DFT results

Within rev-vdW-DF2, TiCl4/C54-TiSi2(111) (Si termination, H precoverage 17.6 nm⁻²) (supercell area of 1.36 nm²) (remark: the layer has a lower arrangement that the search missed; the search may have missed a lower arrangement of the layer; may include a further rebuilding of the surface; a rough estimate, and no saddle; the path's top lies elsewhere) is found to have an E_pen through the adlayer (relative to the gas phase) of 0.17 eV.